DFT results

EAM (force field) gives the (001) surface of Nb (space group Im-3m) (21.5 Å film) a surface energy of 2.36 J m⁻². As measured, Nb (Im-3m) has a mean surface energy of 2.1 J/m² (high temperature, printed temperature unit doubtful).

DFT (PBEsol) gives Li-site Co in GaLiSe2 (space group P-4m2) (substitution level 1/8) an a-axis lattice constant of 3.912 Å, a lattice parameter c of 5.971 Å, an average distance from the dopant site to its 4 nearest neighbors of 2.358 Å and a ΔV_atom/V_atom of -0.867 %.